Calculations on monoclinic Na<sub>6</sub>Cd<sub>9</sub>TiSn<sub>2</sub>O<sub>18</sub> (C2) with DFT-r2SCAN yield a bulk modulus of 111 GPa.
Calculations on Ti5Ag2C3 (R-3m) with DFT-PBEsol yield a bulk modulus of 152 GPa.
With DFT-r2SCAN, we obtain for rhombohedral MgHf<sub>2</sub>TiN<sub>4</sub> (R-3m) a bulk modulus of 230 GPa.
Calculations on monoclinic NbMoGeAs<sub>3</sub> (Cm) with DFT-r2SCAN yield a bulk modulus of 138 GPa.